- orthorhombic Ni5Si in Cmmm: r²SCAN DOS within ~0.2 eV of EF 0.790 states/eV per atom, degree of spin polarisation around EF -51.30 %, highest spin moment of any atom 0.439 μ_B
- cubic Te in Pm-3m, (001) surface, t_film = 6.5 Å: r²SCAN (remark: doubtful) DOS within ~0.2 eV of EF 0.743 states/eV per atom
- cubic VRuIrGa in F-43m, (110) surface, t_film = 6.4 Å: vdW-DF-cx DOS within ~0.2 eV of EF 0.600 states/eV per atom, highest spin moment of any atom 0.001 μ_B
- Sr2TcO4, (001)-oriented film, roughly 13 angstroms thick: TM DOS within ~0.2 eV of EF 0.338 states/eV per atom
- monoclinic V3Se4 in C2/m, (010) surface, t_film = 8.3 Å: GGA-PBEsol (remark: not the ground state; doubtful) DOS within ~0.2 eV of EF 0.568 states/eV per atom, degree of spin polarisation around EF 46.09 %, highest spin moment of any atom 1.848 μ_B
- tetragonal Ta8Cr in I4/mmm, (110) surface, t_film = 20.6 Å: r2SCAN+rVV10 DOS within ~0.2 eV of EF 1.208 states/eV per atom
- AgCu in P4/nmm, (100) surface, 7.1 Å film: HSE06 DOS within ~0.2 eV of EF 0.240 states/eV per atom
- hexagonal RuCo2Ni in P-6m2, (11-20) surface, t_film = 3.8 Å: r²SCAN DOS within ~0.2 eV of EF 1.013 states/eV per atom, degree of spin polarisation around EF -49.78 %, highest spin moment of any atom 2.220 μ_B